First-principles data

orthorhombic Co4GaAlSn2 [Pmmm, no. 47] | PBEsol | formation energy -0.15 eV/atom
rhombohedral SrZnAsI [R-3m, no. 166] | HSE06+D3(BJ) | formation energy -1.30 eV/atom
cubic W3Te [Pm-3n, no. 223] | SevenNet-l3i5 (machine-learned potential) | formation energy 0.65 eV/atom
Ag2AuTlTiS4 [P-42m] | PBEsol | formation energy -0.52 eV/atom
KLiPdCl6 [P312] | AM05 (remark: doubtful: it includes the strain energy of another functional's geometry) | formation energy -1.03 eV/atom
In4AlNSb4 [R3m] | r²SCAN | formation energy 0.01 eV/atom
Ir3Pd3Ge2Si [Amm2] | LAK (remark: doubtful: it includes the strain energy of another functional's geometry) | formation energy -0.29 eV/atom
tetragonal ordered In0.5Ga0.5N [I-42d, no. 122] | PET-MAD-S 1.6+D3(BJ) (machine-learned potential) | formation energy -0.42 eV/atom
cubic HfZnCuAl [F-43m, no. 216] | MACE-MPA-0 (machine-learned potential) | formation energy -0.18 eV/atom
Ga2Al4P3As3 [P3m1] | PBEsol | formation energy -0.44 eV/atom
tetragonal Fe5SiAs [P4/mmm, no. 123] | PBEsol | formation energy -0.13 eV/atom
trigonal NiAl2 [P-3m1, no. 164] | r²SCAN | formation energy -0.31 eV/atom